- Cl-doped amorphous Ga-Zn-O (one Cl_O, Ga:Zn = 1:5), at the oxygen site bound to gallium at 1.82 and 1.84 Å and to zinc at 1.98 Å before defect formation: HSE06 (relaxed in HSE06) (remark: a learned potential made the glass; not checked against measurements; one site in one model) Fermi level, counted upwards from the conduction band minimum, at which the ion takes two electrons and parts into a neutral O vacancy and a distant ion (charge +1) -0.07 eV
- F on O's site in amorphous In-Zn oxide (In:Zn = 1:3), at an O site originally bonded to Zn at 1.95 Å, Zn at 1.98 Å, Zn at 2.01 Å, In at 2.22 Å: DD-PBE0 (remark: a learned potential made the glass; not checked against measurements; one site in one model) Fermi level, counted upwards from the conduction band minimum, at which the ion takes two electrons and parts into a neutral O vacancy and a distant ion (charge +1) 0.35 eV
- F-doped amorphous In-Ga-O (one F_O, In:Ga = 1:2), oxygen position formerly bound to one gallium (1.78 Å) and two indium atoms (2.05, 2.12 Å): r2SCAN (remark: a learned potential made the glass; not checked against measurements; one site in one model) Fermi level, counted upwards from the conduction band minimum, at which the ion takes two electrons and parts into a neutral O vacancy and a distant ion (charge +1) 0.41 eV
- F_O defect in a-In-Ga-Zn-O with a cation ratio of In:Ga:Zn = 2:1:3, O site with initial bond lengths O–In = 2.10, 2.10, 2.26 Å and O–Zn = 2.17 Å: r2SCAN (remark: a learned potential made the glass; not checked against measurements; one site in one model) Fermi level, counted upwards from the conduction band minimum, at which the ion takes two electrons and parts into a neutral O vacancy and a distant ion (charge +1) 1.30 eV
- F_O defect in a-In-Ga-Zn-O with a cation ratio of In:Ga:Zn = 2:1:1, oxygen site, original nearest neighbors: Zn 1.97 Å, In 2.16 Å, In 2.18 Å, In 2.26 Å: HSE06 (relaxed in HSE06) (remark: a learned potential made the glass; not checked against measurements; one site in one model) Fermi level, counted upwards from the conduction band minimum, at which the ion takes two electrons and parts into a neutral O vacancy and a distant ion (charge +1) 0.77 eV
- F_O defect in a-In-Ga-Zn-O with a cation ratio of In:Ga:Zn = 4:2:3, O site, original bond lengths Ga–O 1.82 Å, Zn–O 1.97 and 2.02 Å, In–O 2.26 Å: DD-PBE0 (remark: a learned potential made the glass; not checked against measurements; one site in one model) Fermi level, counted upwards from the conduction band minimum, at which the ion takes two electrons and parts into a neutral O vacancy and a distant ion (charge +1) 0.19 eV
- Cl_O defect in a-In-Ga-Zn-O with a cation ratio of In:Ga:Zn = 1:2:1, oxygen position formerly bound to two gallium atoms at 1.84 and 1.93 Å, indium at 2.10 Å and zinc at 2.30 Å: r2SCAN (remark: a learned potential made the glass; not checked against measurements; one site in one model; includes a lasting rearrangement of the glass) Fermi level, counted upwards from the conduction band minimum, at which the ion takes two electrons and parts into a neutral O vacancy and a distant ion (charge +1) 0.61 eV
- Cl on O's site in amorphous In-Ga-Zn oxide (In:Ga:Zn = 1:1:4), at an O site originally bonded to Ga at 1.85 Å, Ga at 1.85 Å, Zn at 1.92 Å: HSE06 (remark: a learned potential made the glass; not checked against measurements; one site in one model) Fermi level, counted upwards from the conduction band minimum, at which the ion takes two electrons and parts into a neutral O vacancy and a distant ion (charge +1) 0.14 eV